formula & symmetry & system & theory & result \\
\hline
CuNb$_2$Se$_6$ & No. 12 & 2D sheet, 1-layer & r2SCAN+D3(BJ)-ATM & work function Φ 5.21 eV \\
Ni12Sn3Bi & P4/mmm & Zn substituting for Ni (site 3 of 5), 2.08% Zn & r2SCAN meta-GGA & mean density of states in a window of roughly ±0.4 eV centred on E$_F$ 0.607 states/eV per atom \\
Ge$_2$SnClF$_7$ & No. 8 & - & vdW-DF-cx & volume per atom 17.0 Å³ per atom \\
TiGaAl & No. 141 & neutral point defect $\mathrm{Ti_{Ga}}$, supercell of 24 atoms & AM05 & mean density of states in a window of roughly ±0.4 eV centred on E$_F$ 0.548 states/eV per atom \\
pyrochlore-type In$_2$Si$_2$O$_7$ & - & point defect $\mathrm{Fe_{In}}$, 1-in-8 replacement & DD-RSH-CAM & calculated largest energy gap near the Fermi level 5.270 eV; calculated HOMO-LUMO gap 5.270 eV; total spin moment m$_s$ of the cell 5 μB; largest local spin magnetic moment μ$_{spin}$ 4.389 μB \\
Ru3GeSi2 & P4/mmm & (110) surface, 6.2 Å film & r2SCAN meta-GGA & calculated band gap E$_g$ 0.00 eV \\
Nb$_{23}$ReAl$_8$ & No. 119 & - & rSCAN & mean density of states in a window of roughly ±0.4 eV centred on E$_F$ 1.126 states/eV per atom \\
Mg$_2$MnI$_6$ & No. 162 & 2D sheet, 2-layer slab & rVV10 & net magnetization 0.56 μ_B/atom \\
HfZrCoSi$_2$ & No. 12 & - & r2SCAN meta-GGA & lattice constant a 9.842 Å; unit-cell edge length b 3.853 Å; length of lattice vector c 9.369 Å; mass per unit volume 8.190 g cm⁻³; nearest-neighbor distance averaged over all atoms 2.451 Å; lattice parameter β (conventional cell) 118.5 degrees \\
RuFeSi & No. 63 & (100) face, 3.8 Å thick & HSE06 hybrid DFT & DOS spin polarization near E$_F$ -33.23 %; largest local spin magnetic moment μ$_{spin}$ 3.271 μB \\
NiAgCu2In2 & P3m1 & - & PET-OMat-S (machine-learned potential) & wavenumber of the lowest-lying optical phonon at the Brillouin zone centre (negative if imaginary) 60.84 1/cm \\
ordered Ta$_{0.5}$Nb$_{0.5}$MoAs$_4$ & No. 6 & - & DFT (PBEsol) & K$_0$ 148 GPa \\